We ran LAK on AlSbP2Br2 [P2/m, monoclinic] (4 GPa) and found that its density of states within about 0.2 eV of the Fermi level is 0.192 states/eV per atom.
When MnP-type CrP [Pnma] (+1.5% biaxial strain in the (001) plane) is calculated with PBE, the density of states within about 0.2 eV of the Fermi level is 0.808 states/eV per atom.
When HfNb3 [P-6m2, hexagonal] is calculated with LDA, the density of states within about 0.2 eV of the Fermi level is 1.313 states/eV per atom and the mean Fermi velocity is 3.891 10⁵ m/s.
When Ta2W2MoN5 [P3m1, trigonal] (biaxially strained by +0.8% in the (0001) plane) is calculated with PBE (remark: doubtful: the k-mesh, or the interpolation on it, may be too coarse), the density of states within about 0.2 eV of the Fermi level is 0.399 states/eV per atom.
We ran LDA on HfV2TiSi4 [Pmm2, orthorhombic] (10 GPa) and found that its density of states within about 0.2 eV of the Fermi level is 0.614 states/eV per atom.
We ran vdW-DF on WSnSeTe3 [P3m1, trigonal] and found that its density of states within about 0.2 eV of the Fermi level is 0.335 states/eV per atom.
We ran PBEsol on TiNb4CN4 [C2/m] (+1% uniaxial strain along [100]) and found that its density of states within about 0.2 eV of the Fermi level is 0.417 states/eV per atom, its energy relative to the unstrained cell is 1.096 meV/atom and its uniaxial stress, positive in tension is 3.361 GPa.
When GeSb2Te4 [R-3m, rhombohedral] (biaxially strained by +0.5% in the (0001) plane) is calculated with r²SCAN (remark: doubtful), the density of states within about 0.2 eV of the Fermi level is 0.322 states/eV per atom.
We ran PBEsol on Ca2Hf2SiCl5 [Immm, orthorhombic] (remark: doubtful) and found that its density of states within about 0.2 eV of the Fermi level is 0.219 states/eV per atom.
We ran RPBE on Mn3Fe4Co [C2/m] (remark: doubtful) and found that its density of states within about 0.2 eV of the Fermi level is 0.920 states/eV per atom, its spin polarisation near the Fermi level is 46.99 % and its largest spin moment on one atom is 2.367 μB.
When L12 Pt3Sn [Pm-3m] (at 2.5 GPa) is calculated with PBEsol, the density of states within about 0.2 eV of the Fermi level is 0.298 states/eV per atom and the mean Fermi velocity is 3.129 10⁵ m/s.
When YTiO3 [Pm-3m, cubic] is calculated with SCAN, the density of states within about 0.2 eV of the Fermi level is 0.371 states/eV per atom.
When TiInO3 [R3c, rhombohedral] is calculated with PBEsol, the density of states within about 0.2 eV of the Fermi level is 0.552 states/eV per atom.
We ran LDA on delta-WN [P-6m2, hexagonal] (+1.5% [11-20] uniaxial strain) and found that its density of states within about 0.2 eV of the Fermi level is 0.515 states/eV per atom and its mean Fermi velocity is 6.971 10⁵ m/s.
When beta-Ti3Au [Pm-3n, cubic] (biaxially strained by +1.6% in the (001) plane) is calculated with vdW-DF-C09, the density of states within about 0.2 eV of the Fermi level is 1.002 states/eV per atom, the energy relative to the unstrained cell is 7.458 meV/atom and the mean in-plane stress, positive in tension is 4.569 GPa.
When a sheet of TaZrTiS6 is calculated with PW91, the density of states within about 0.2 eV of the Fermi level is 0.455 states/eV per atom.